Relaxed structures from a DFT study of an O vacancy near the interface of SiO2 on Ge(001)

They can include metastable forms and reference structures, such as a clean host or a free molecule. Learned potentials proposed many of the starting structures, and made any amorphous part.

A periodic cell (Ge96H4O70Si30, charge -2), relaxed in r2SCAN:
200
Lattice="11.3532 0 0 0 11.3532 0 -0.0758 -0.4005 28.642" pbc="T T T"
O 0.086 5.698 0.382
Ge 4.936 10.358 0.633
Ge 9.781 10.121 0.732
Ge 6.918 6.874 0.821
Ge 10.335 4.393 0.91
Ge 7.658 2.104 1.056
Ge 3.716 3.651 1.114
Ge 2.067 1.791 1.18
Ge 1.216 6.803 1.196
Ge 8.467 5.482 2.168
Ge 5.55 8.457 2.175
Ge 11.218 8.593 2.192
Ge 8.364 0.034 2.262
Ge 0.094 2.717 2.329
Ge 5.617 2.686 2.322
Ge 3.084 11.194 2.253
Ge 2.772 5.453 2.477
Ge 9.843 7.042 3.597
Ge 1.43 9.91 3.606
Ge 9.932 1.295 3.686
Ge 7.022 4.166 3.704
Ge 4.263 6.981 3.692
Ge 7.076 9.779 3.657
Ge 4.293 1.277 3.822
Ge 1.35 4.117 3.901
Ge 8.493 2.742 5.084
Ge 11.251 5.635 5.122
Ge 2.781 8.413 5.051
Ge 8.484 8.406 5.109
Ge 0.012 11.259 5.11
Ge 2.835 2.688 5.214
Ge 5.676 5.598 5.153
Ge 5.7 11.189 5.158
Ge 7.105 1.298 6.54
Ge 9.863 4.182 6.535
Ge 1.377 7.013 6.531
Ge 4.204 9.801 6.526
Ge 9.928 9.82 6.52
Ge 1.388 1.3 6.591
Ge 4.255 4.154 6.568
Ge 7.077 7.011 6.565
Ge 11.307 2.76 7.939
Ge 2.799 5.569 7.947
Ge 5.666 2.71 7.967
Ge 8.465 5.572 7.984
Ge 5.625 8.401 7.951
Ge 11.319 8.412 7.977
Ge 2.801 11.219 7.973
Ge 8.508 11.232 7.951
Ge 9.908 1.328 9.349
Ge 4.228 1.285 9.383
Ge 1.385 4.146 9.381
Ge 7.064 4.141 9.4
Ge 4.22 6.98 9.373
Ge 9.893 6.981 9.406
Ge 1.377 9.83 9.408
Ge 7.047 9.82 9.359
Ge 5.636 -0.141 10.802
Ge 11.301 -0.065 10.789
Ge 2.797 2.698 10.798
Ge 8.486 2.699 10.785
Ge 5.625 5.553 10.798
Ge 11.323 5.551 10.812
Ge 2.814 8.404 10.787
Ge 8.444 8.412 10.8
Ge 7.07 1.27 12.198
Ge 4.228 4.108 12.209
Ge 9.913 4.086 12.213
Ge 1.401 7.001 12.192
Ge 7.019 6.987 12.231
Ge 4.212 9.806 12.245
Ge 9.84 9.896 12.18
Ge 1.369 1.303 12.258
Ge 11.305 8.502 13.501
Ge 5.665 2.659 13.607
Ge 2.816 5.545 13.591
Ge 8.46 5.512 13.558
Ge 2.759 -0.16 13.669
Ge 8.425 -0.108 13.707
Ge 11.303 2.691 13.717
Ge 5.587 8.384 13.704
Ge 9.923 6.998 14.809
Ge 4.188 1.28 15.033
Ge 7.097 4.07 15.006
Ge 1.346 4.229 15.061
Ge 4.151 6.958 15.116
Ge 1.358 9.759 15.109
Ge 6.989 9.799 15.148
Ge 9.864 1.27 15.18
Ge 0.375 6.19 16.203
Ge 3.051 3.02 16.29
Ge 5.504 5.307 16.339
Ge 8.697 8.463 16.283
Ge 8.799 3.058 16.447
Ge 2.239 7.854 16.362
Ge 5.527 -0.111 16.523
Ge 11.033 10.895 16.512
H 9.879 4.124 16.63
O 4.235 4.199 16.902
O 9.982 9.518 16.859
O 6.605 1.003 17.386
O 2.425 2.35 17.827
O 6.479 5.68 17.801
O 10.831 6.075 17.756
O 8.24 7.695 17.806
H 2.512 8.185 17.828
O 4.579 10.429 17.821
O 8.364 2.709 18.148
O -0.018 -0.053 18.23
O 5.651 8.059 18.16
Si 6.918 7.085 18.481
Si 7.02 1.952 18.626
O 1.21 4.509 18.743
Si 5.142 9.384 18.928
O 5.865 3.012 18.983
Si 2.19 3.289 19.114
Si 0.095 5.594 19.164
O 8.934 10.649 19.274
Si 10.536 10.734 19.523
O 3.536 3.978 19.651
O 6.409 9.988 19.705
O 0.765 6.869 19.907
O 10.975 9.236 19.947
O 7.229 1.106 19.984
O 4.027 8.934 19.992
Si 5.043 3.766 20.125
O 10.328 4.912 20.093
O 7.243 7.021 20.09
Si 7.625 10.909 20.178
O 1.593 2.417 20.339
O 5.566 5.231 20.485
O 10.83 0.377 20.765
Si 0.447 8.177 20.807
O 9.516 2.623 21.194
Si 6.848 5.883 21.188
Si 9.53 4.238 21.318
O 8.019 4.78 21.292
O 1.817 8.89 21.304
O 3.327 6.778 21.446
Si 3.358 8.407 21.358
O 5.07 2.963 21.531
O 7.909 10.598 21.73
O 1.642 4.56 21.83
Si 10.41 1.453 21.885
Si 1.585 2.914 21.884
O 11.039 7.656 22.145
Si 2.646 5.7 22.458
O 0.33 2.181 22.559
O 4.138 9.048 22.618
O 10.275 4.6 22.71
O 6.45 6.379 22.688
O 2.849 2.441 22.754
Si 4.228 3.274 22.881
Si 8.164 0.029 23.124
O 9.638 0.68 23.078
O 3.857 4.839 23.119
O 7.119 1.251 23.279
O 4.777 0.127 23.502
O 1.769 6.582 23.49
Si 0.348 7.378 23.611
Si 4.304 9.992 23.928
Si 5.757 1.243 24.144
O 5.09 2.711 24.097
O 8.311 5.357 24.135
Si 9.886 5.102 24.198
Si 7.027 6.302 24.224
O 0.586 8.818 24.285
O 7.951 10.335 24.324
O 10.698 6.471 24.484
O 7.488 7.789 24.613
O 2.873 10.134 24.641
O 5.474 9.408 24.89
Si 7.07 9.252 25.149
O 10.161 4.019 25.362
O 6.111 5.67 25.418
Si 1.592 9.467 25.368
O 6.076 0.942 25.689
O 8.309 2.301 26.188
O 0.794 10.575 26.239
O 2.124 8.268 26.305
Si 9.201 3.596 26.614
H 9.658 8.069 26.647
O 7.488 9.355 26.711
Si 6.817 1.925 26.751
O 6.008 3.351 26.811
Si 6.526 4.894 26.822
O 8.158 4.821 26.908
Si 8.625 8.554 27.595
O 10.043 3.266 27.933
Si 2.517 8.396 27.881
Si 0.808 10.857 27.852
O 4.02 8.918 28.015
O 1.641 0.859 28.121
O 6.852 1.118 28.121
O 5.944 5.625 28.142
H 3.879 3.651 28.306
O 7.986 7.336 28.41
O 1.505 9.526 28.514
O 10.717 -0.367 28.556
O 2.239 6.969 28.555

A periodic cell (Ge96H4O70Si30, charge -2), relaxed in r2SCAN:
200
Lattice="11.3532 0 0 0 11.3532 0 -0.0758 -0.4005 28.642" pbc="T T T"
O 0.224 5.792 0.208
Ge 7.039 6.933 0.741
Ge 9.832 10.158 0.666
Ge 10.459 4.535 0.825
Ge 6.509 0.911 1.044
Ge 3.716 3.759 1.042
Ge 4.774 10.36 1.022
Ge 2.062 1.923 1.105
Ge 1.297 6.899 1.124
Ge 8.553 5.55 2.099
Ge 11.244 8.633 2.13
Ge 5.712 8.447 2.214
Ge 8.425 -0.029 2.274
Ge 0.119 2.834 2.274
Ge 5.54 2.753 2.321
Ge 2.96 0.021 2.35
Ge 2.788 5.526 2.446
Ge 9.931 1.41 3.61
Ge 7.122 4.173 3.593
Ge 9.896 7.087 3.577
Ge 1.411 9.918 3.607
Ge 4.282 7.037 3.664
Ge 7.148 9.797 3.731
Ge 4.281 1.365 3.894
Ge 1.386 4.177 3.888
Ge 11.332 -0.05 5.043
Ge 5.701 5.588 5.049
Ge 2.793 8.444 5.038
Ge 8.495 2.768 5.064
Ge 11.275 5.667 5.109
Ge 8.534 8.396 5.14
Ge 5.711 11.227 5.164
Ge 2.824 2.757 5.261
Ge 7.122 1.336 6.541
Ge 9.874 4.212 6.518
Ge 1.393 7.049 6.524
Ge 7.08 6.987 6.532
Ge 4.21 9.828 6.517
Ge 9.954 9.863 6.516
Ge 1.362 1.318 6.568
Ge 4.291 4.213 6.563
Ge 11.292 2.768 7.93
Ge 2.794 5.588 7.93
Ge 5.623 8.389 7.918
Ge 8.499 11.236 7.936
Ge 5.656 2.725 7.95
Ge 8.462 5.576 7.978
Ge 11.318 8.428 7.963
Ge 2.783 11.234 7.953
Ge 9.895 1.328 9.345
Ge 7.039 9.813 9.339
Ge 4.214 1.3 9.368
Ge 7.058 4.142 9.396
Ge 1.382 4.155 9.369
Ge 4.212 6.989 9.366
Ge 9.89 6.999 9.399
Ge 1.373 9.837 9.402
Ge 11.279 -0.079 10.78
Ge 2.763 2.683 10.784
Ge 8.463 2.687 10.784
Ge 5.601 5.543 10.787
Ge 11.292 5.535 10.793
Ge 2.798 8.399 10.784
Ge 8.411 8.392 10.785
Ge 5.602 11.192 10.774
Ge 7.038 1.247 12.184
Ge 4.198 4.096 12.199
Ge 9.893 4.073 12.215
Ge 1.377 6.981 12.179
Ge 6.994 6.979 12.233
Ge 4.191 9.799 12.248
Ge 9.814 9.875 12.168
Ge 1.346 1.291 12.258
Ge 8.413 5.478 13.543
Ge 11.274 8.471 13.491
Ge 5.622 2.629 13.592
Ge 2.776 5.518 13.59
Ge 8.382 -0.144 13.691
Ge 11.256 2.646 13.708
Ge 5.539 8.35 13.699
Ge 2.712 11.16 13.661
Ge 9.888 6.959 14.792
Ge 4.146 1.248 15.022
Ge 7.054 4.043 15.002
Ge 1.295 4.191 15.052
Ge 4.107 6.935 15.127
Ge 1.323 9.723 15.115
Ge 6.949 9.765 15.139
Ge 9.826 1.226 15.177
Ge 0.325 6.15 16.211
Ge 2.996 2.977 16.281
Ge 5.444 5.264 16.337
Ge 8.655 8.414 16.261
Ge 8.756 3.014 16.434
Ge 2.185 7.811 16.364
Ge 5.485 -0.143 16.512
Ge 10.975 10.836 16.506
H 9.837 4.081 16.613
O 4.184 4.149 16.904
O 9.919 9.47 16.888
O 6.562 0.969 17.388
O 2.389 2.326 17.84
O 6.392 5.636 17.821
O 10.797 6.053 17.781
O 8.206 7.607 17.771
H 2.457 8.149 17.831
O 4.551 10.417 17.838
O 8.337 2.673 18.146
O 11.296 -0.097 18.223
O 5.638 8.049 18.152
Si 6.878 7.04 18.464
Si 6.991 1.919 18.618
O 1.203 4.5 18.766
Si 5.124 9.365 18.925
O 5.846 2.986 18.993
Si 2.179 3.272 19.121
Si 0.076 5.574 19.177
O 8.911 10.608 19.312
Si 10.516 10.708 19.528
O 3.524 3.958 19.667
O 6.379 9.96 19.733
O 0.734 6.842 19.95
O 7.205 1.082 19.984
O 4.003 8.902 19.98
O 10.968 9.221 19.98
Si 5.03 3.733 20.137
O 10.316 4.87 20.103
O 7.218 6.986 20.076
Si 7.593 10.888 20.192
O 1.593 2.404 20.359
O 5.551 5.191 20.529
O 10.825 0.37 20.755
Si 0.44 8.162 20.835
O 9.493 2.599 21.236
Si 6.84 5.864 21.19
Si 9.52 4.215 21.331
O 8.013 4.766 21.319
O 1.815 8.867 21.333
Si 3.358 8.39 21.355
O 5.052 2.918 21.542
O 3.335 6.763 21.462
O 7.859 10.604 21.756
Si 10.412 1.429 21.89
Si 1.585 2.898 21.902
O 1.644 4.545 21.858
O 11.049 7.668 22.197
Si 2.657 5.681 22.468
O 0.326 2.163 22.572
O 4.16 9.052 22.598
O 10.28 4.599 22.714
O 6.462 6.388 22.691
O 2.84 2.428 22.792
Si 4.226 3.253 22.893
Si 8.167 0.029 23.135
O 9.66 0.63 23.082
O 3.87 4.822 23.128
O 7.172 1.289 23.337
O 4.848 0.137 23.487
O 1.794 6.567 23.514
Si 0.38 7.366 23.643
Si 4.319 10.016 23.889
O 5.098 2.715 24.119
Si 5.791 1.261 24.166
Si 9.904 5.104 24.196
O 8.332 5.382 24.153
Si 7.031 6.302 24.222
O 7.929 10.337 24.337
O 0.633 8.78 24.366
O 10.727 6.458 24.513
O 2.868 10.217 24.553
O 7.457 7.791 24.655
O 5.441 9.417 24.902
Si 7.037 9.264 25.155
O 10.184 4.015 25.356
O 6.118 5.638 25.407
Si 1.657 9.523 25.359
O 6.082 0.962 25.727
O 8.335 2.307 26.176
O 0.83 10.624 26.214
O 2.327 8.423 26.337
H 9.696 8.229 26.523
Si 9.226 3.602 26.603
O 7.454 9.398 26.722
Si 6.86 1.941 26.766
Si 6.553 4.903 26.817
O 6.041 3.354 26.875
O 8.182 4.824 26.902
Si 8.669 8.621 27.517
Si 0.829 10.944 27.815
O 10.053 3.28 27.936
Si 2.643 8.584 27.919
O 1.659 0.953 28.062
O 7.043 1.169 28.145
O 5.989 5.688 28.118
O 4.11 9.243 28.11
H 3.938 3.741 28.242
O 8.111 7.333 28.288
O 10.735 -0.291 28.51
O 1.546 9.644 28.517
O 2.438 7.156 28.618

A periodic cell (Ge96H4O70Si30, charge +2), relaxed in r2SCAN:
200
Lattice="11.3532 0 0 0 11.3532 0 -0.0758 -0.4005 28.642" pbc="T T T"
O 0.146 5.747 0.276
Ge 9.815 10.131 0.596
Ge 6.957 6.889 0.744
Ge 10.379 4.475 0.823
Ge 6.469 0.867 1.033
Ge 3.684 3.728 1.036
Ge 4.727 10.314 1.017
Ge 2.024 1.897 1.096
Ge 1.246 6.866 1.125
Ge 8.491 5.526 2.125
Ge 11.192 8.611 2.12
Ge 5.665 8.41 2.248
Ge 8.396 11.265 2.244
Ge 5.49 2.704 2.327
Ge 0.075 2.794 2.29
Ge 2.911 -0.016 2.355
Ge 2.751 5.489 2.439
Ge 9.877 1.362 3.59
Ge 7.068 4.124 3.582
Ge 9.85 7.066 3.562
Ge 1.361 9.879 3.593
Ge 4.223 7 3.663
Ge 7.109 9.773 3.718
Ge 4.227 1.325 3.889
Ge 1.341 4.153 3.876
Ge 11.307 -0.066 5.056
Ge 8.47 2.746 5.076
Ge 5.668 5.566 5.065
Ge 11.237 5.657 5.115
Ge 2.766 8.436 5.062
Ge 8.5 8.382 5.148
Ge 5.681 11.205 5.175
Ge 2.787 2.736 5.264
Ge 7.087 1.317 6.533
Ge 9.848 4.195 6.511
Ge 1.359 7.031 6.519
Ge 7.053 6.97 6.523
Ge 4.188 9.812 6.522
Ge 9.919 9.845 6.506
Ge 1.332 1.304 6.566
Ge 4.251 4.186 6.553
Ge 11.277 2.768 7.947
Ge 5.615 8.389 7.942
Ge 8.492 -0.107 7.961
Ge 5.652 2.733 7.976
Ge 2.792 5.598 7.954
Ge 8.45 5.574 7.989
Ge 11.312 8.438 7.984
Ge 2.774 11.234 7.971
Ge 7.034 9.818 9.341
Ge 4.205 1.304 9.367
Ge 9.887 1.337 9.354
Ge 1.376 4.157 9.363
Ge 7.052 4.153 9.402
Ge 4.21 6.995 9.376
Ge 9.877 7.002 9.389
Ge 1.363 9.849 9.408
Ge 5.62 -0.131 10.806
Ge 11.287 -0.053 10.813
Ge 2.782 2.715 10.814
Ge 8.476 2.715 10.811
Ge 5.614 5.566 10.818
Ge 11.315 5.571 10.811
Ge 2.804 8.422 10.803
Ge 8.433 8.425 10.818
Ge 7.06 1.276 12.196
Ge 4.219 4.119 12.215
Ge 9.913 4.108 12.212
Ge 1.391 7.014 12.191
Ge 7.007 7.002 12.238
Ge 4.197 9.822 12.247
Ge 9.825 9.909 12.191
Ge 1.358 1.318 12.266
Ge 11.297 8.512 13.532
Ge 5.653 2.663 13.633
Ge 8.454 5.524 13.579
Ge 2.809 5.561 13.613
Ge 2.751 -0.139 13.696
Ge 8.419 -0.092 13.74
Ge 11.295 2.713 13.741
Ge 5.578 8.402 13.723
Ge 9.921 7.001 14.824
Ge 7.097 4.072 15.011
Ge 4.186 1.288 15.053
Ge 1.339 4.249 15.072
Ge 4.143 6.975 15.129
Ge 1.353 9.775 15.128
Ge 9.856 1.299 15.197
Ge 6.979 9.814 15.153
Ge 0.37 6.206 16.247
Ge 3.044 3.032 16.326
Ge 8.689 8.471 16.304
Ge 5.509 5.32 16.359
Ge 2.242 7.877 16.395
Ge 8.797 3.088 16.488
Ge 5.527 -0.101 16.557
Ge 11.029 10.927 16.553
H 9.872 4.16 16.652
O 9.971 9.547 16.814
O 4.232 4.219 16.893
O 6.619 1.025 17.362
O 2.41 2.353 17.834
O 6.516 5.686 17.778
O 10.824 6.073 17.774
O 8.26 7.705 17.817
O 4.585 10.418 17.819
H 2.532 8.215 17.853
O 5.67 8.059 18.143
O 8.357 2.72 18.163
O -0.029 -0.046 18.255
Si 6.933 7.089 18.492
Si 7.008 1.956 18.638
O 1.21 4.511 18.731
Si 5.15 9.37 18.937
O 5.845 3.009 18.97
Si 2.174 3.286 19.139
Si 0.089 5.577 19.193
O 8.936 10.652 19.301
Si 10.536 10.727 19.564
O 3.529 3.961 19.659
O 6.412 9.979 19.709
O 0.747 6.853 19.936
O 10.979 9.221 19.939
O 7.209 1.1 19.981
O 4.018 8.902 19.967
Si 5.04 3.763 20.133
O 10.32 4.865 20.088
O 7.264 7.01 20.09
Si 7.619 10.908 20.198
O 1.567 2.416 20.352
O 5.566 5.237 20.448
O 10.849 0.354 20.803
Si 0.444 8.174 20.826
O 9.511 2.586 21.222
Si 6.85 5.862 21.175
Si 9.52 4.202 21.321
O 8.01 4.749 21.284
Si 3.356 8.395 21.348
O 1.819 8.885 21.307
O 5.096 2.979 21.546
O 3.326 6.77 21.453
O 1.642 4.553 21.844
O 7.881 10.618 21.756
Si 10.423 1.433 21.922
Si 1.586 2.906 21.904
O 11.042 7.676 22.178
Si 2.65 5.692 22.468
O 0.336 2.175 22.592
O 4.155 9.058 22.588
O 10.263 4.589 22.709
O 6.447 6.358 22.674
O 2.866 2.433 22.751
Si 4.237 3.276 22.891
O 9.654 0.648 23.113
O 3.863 4.839 23.133
Si 8.168 0.03 23.153
O 7.155 1.271 23.358
O 4.811 0.139 23.492
O 1.776 6.575 23.507
Si 0.354 7.359 23.629
Si 4.298 10.013 23.886
O 5.095 2.722 24.121
Si 5.762 1.256 24.166
Si 9.881 5.092 24.19
O 8.304 5.346 24.16
Si 7.007 6.275 24.205
O 7.928 10.318 24.342
O 0.592 8.769 24.371
O 10.697 6.451 24.498
O 7.433 7.763 24.638
O 2.851 10.188 24.57
O 5.425 9.412 24.898
Si 7.018 9.239 25.126
O 10.151 4.014 25.373
O 6.088 5.619 25.398
Si 1.629 9.498 25.351
O 6.032 0.953 25.738
O 8.281 2.301 26.198
O 0.803 10.59 26.234
O 2.282 8.392 26.347
H 9.63 8.026 26.531
Si 9.178 3.597 26.596
O 7.433 9.332 26.711
Si 6.804 1.929 26.768
Si 6.512 4.89 26.801
O 5.994 3.346 26.916
O 8.141 4.822 26.937
Si 8.629 8.541 27.486
Si 0.822 10.917 27.818
O 9.992 3.247 27.946
Si 2.602 8.543 27.915
O 1.652 0.931 28.07
O 5.937 5.699 28.101
O 4.087 9.169 28.136
O 6.977 1.147 28.159
H 3.922 3.698 28.241
O 8.081 7.387 28.461
O 1.54 9.625 28.546
O 10.751 -0.293 28.574
O 2.384 7.119 28.637

A periodic cell (Ge96H4O70Si30, charge -1, net moment 1 μB), relaxed in r2SCAN:
200
Lattice="11.3532 0 0 0 11.3532 0 -0.0758 -0.4005 28.642" pbc="T T T"
O 0.074 5.699 0.352
Ge 9.819 10.096 0.675
Ge 4.916 10.351 0.69
Ge 6.903 6.88 0.821
Ge 10.334 4.405 0.909
Ge 3.667 3.682 1.079
Ge 2.055 1.796 1.162
Ge 7.399 1.833 1.164
Ge 1.207 6.81 1.169
Ge 8.459 5.499 2.162
Ge 5.538 8.442 2.187
Ge 11.219 8.589 2.177
Ge 3.053 11.197 2.25
Ge 0.096 2.732 2.32
Ge 8.451 11.285 2.303
Ge 5.525 2.776 2.382
Ge 2.746 5.467 2.469
Ge 9.848 7.043 3.594
Ge 1.414 9.902 3.609
Ge 9.94 1.318 3.689
Ge 7.042 4.183 3.71
Ge 4.242 6.977 3.698
Ge 7.049 9.754 3.677
Ge 4.263 1.252 3.834
Ge 1.345 4.121 3.903
Ge 8.482 2.735 5.093
Ge 11.247 5.635 5.125
Ge 2.769 8.412 5.057
Ge 8.488 8.398 5.116
Ge 0.003 11.256 5.109
Ge 2.829 2.694 5.221
Ge 5.662 5.598 5.152
Ge 5.696 11.191 5.169
Ge 9.859 4.182 6.537
Ge 1.369 7.013 6.537
Ge 4.194 9.798 6.529
Ge 9.924 9.822 6.525
Ge 1.379 1.295 6.59
Ge 7.098 1.297 6.551
Ge 4.253 4.153 6.575
Ge 7.067 7.006 6.565
Ge 11.303 2.758 7.94
Ge 5.66 2.71 7.975
Ge 2.794 5.569 7.95
Ge 8.459 5.572 7.986
Ge 5.619 8.399 7.953
Ge 11.313 8.412 7.982
Ge 2.795 11.218 7.975
Ge 8.502 11.229 7.957
Ge 4.221 1.284 9.386
Ge 9.903 1.325 9.351
Ge 1.381 4.145 9.383
Ge 7.06 4.14 9.404
Ge 4.215 6.979 9.376
Ge 9.887 6.981 9.408
Ge 1.372 9.829 9.411
Ge 7.041 9.816 9.363
Ge 5.63 -0.142 10.803
Ge 11.298 -0.066 10.793
Ge 2.793 2.698 10.802
Ge 8.485 2.7 10.788
Ge 5.621 5.553 10.802
Ge 11.319 5.551 10.813
Ge 2.811 8.403 10.79
Ge 8.439 8.41 10.804
Ge 7.065 1.268 12.197
Ge 4.225 4.107 12.212
Ge 9.912 4.085 12.215
Ge 1.398 7 12.194
Ge 7.016 6.985 12.235
Ge 4.209 9.804 12.247
Ge 9.837 9.894 12.183
Ge 1.367 1.301 12.261
Ge 11.304 8.501 13.504
Ge 5.663 2.659 13.608
Ge 2.814 5.545 13.593
Ge 8.46 5.511 13.559
Ge 2.758 -0.16 13.672
Ge 8.422 -0.108 13.707
Ge 11.303 2.692 13.72
Ge 5.585 8.383 13.706
Ge 9.923 6.995 14.812
Ge 4.19 1.279 15.034
Ge 7.097 4.07 15.006
Ge 1.346 4.228 15.065
Ge 4.149 6.957 15.119
Ge 1.357 9.759 15.111
Ge 6.988 9.798 15.148
Ge 9.861 1.271 15.178
Ge 0.374 6.188 16.21
Ge 3.052 3.017 16.292
Ge 5.505 5.308 16.341
Ge 8.698 8.46 16.283
Ge 8.8 3.06 16.446
Ge 2.237 7.854 16.365
Ge 5.53 -0.111 16.524
Ge 11.03 10.899 16.512
H 9.881 4.125 16.622
O 9.985 9.516 16.847
O 4.237 4.198 16.897
O 6.612 0.999 17.381
O 2.43 2.344 17.825
O 6.481 5.678 17.798
O 10.834 6.064 17.761
O 8.251 7.686 17.803
H 2.514 8.188 17.829
O 4.58 10.425 17.813
O 8.369 2.708 18.143
O 5.665 8.065 18.148
O -0.03 -0.048 18.226
Si 6.924 7.083 18.479
Si 7.026 1.948 18.625
O 1.215 4.499 18.742
Si 5.143 9.381 18.922
O 5.87 3.005 18.982
Si 2.196 3.28 19.116
Si 0.103 5.584 19.17
O 8.931 10.628 19.278
Si 10.533 10.726 19.521
O 3.542 3.971 19.649
O 6.397 9.993 19.713
O 0.774 6.862 19.908
O 10.988 9.23 19.932
O 7.241 1.103 19.982
O 4.021 8.915 19.973
Si 5.049 3.759 20.125
O 10.341 4.904 20.107
O 7.247 7.017 20.087
Si 7.623 10.903 20.18
O 1.603 2.405 20.34
O 5.574 5.224 20.483
O 10.826 0.367 20.764
Si 0.452 8.173 20.802
O 9.519 2.616 21.202
Si 6.855 5.877 21.184
Si 9.538 4.23 21.328
O 8.03 4.779 21.298
Si 3.361 8.399 21.347
O 1.82 8.883 21.308
O 3.331 6.772 21.446
O 5.075 2.959 21.533
O 7.902 10.596 21.735
O 1.646 4.55 21.83
Si 10.415 1.443 21.886
Si 1.592 2.903 21.886
O 11.037 7.657 22.14
Si 2.647 5.693 22.455
O 0.337 2.169 22.56
O 4.152 9.05 22.598
O 10.276 4.585 22.729
O 6.457 6.371 22.686
O 2.855 2.435 22.761
Si 4.231 3.273 22.881
Si 8.17 0.026 23.126
O 9.646 0.669 23.081
O 3.859 4.837 23.122
O 7.133 1.254 23.296
O 4.789 0.129 23.497
O 1.765 6.575 23.486
Si 0.348 7.375 23.602
Si 4.309 9.993 23.907
Si 5.761 1.247 24.142
O 5.097 2.715 24.101
Si 9.889 5.103 24.208
O 8.31 5.344 24.157
Si 7.026 6.292 24.22
O 0.588 8.811 24.287
O 7.952 10.332 24.329
O 10.693 6.478 24.483
O 7.485 7.78 24.617
O 2.875 10.14 24.615
O 5.469 9.405 24.882
Si 7.063 9.246 25.136
Si 1.604 9.47 25.349
O 10.173 4.046 25.401
O 6.104 5.664 25.417
O 6.067 0.952 25.698
O 8.297 2.325 26.165
O 0.804 10.579 26.224
O 2.155 8.288 26.3
Si 9.188 3.611 26.622
H 9.63 8.016 26.623
Si 6.817 1.944 26.736
O 7.475 9.345 26.706
Si 6.516 4.907 26.823
O 6.003 3.358 26.85
O 8.147 4.836 26.93
Si 8.614 8.536 27.566
Si 0.82 10.866 27.83
Si 2.53 8.412 27.875
O 9.964 3.229 27.974
O 4.032 8.939 28.038
O 1.648 0.872 28.104
O 6.897 1.119 28.104
O 5.928 5.649 28.138
H 3.905 3.66 28.282
O 10.731 -0.355 28.546
O 2.245 6.983 28.549
O 7.988 7.362 28.451
O 1.513 9.54 28.508
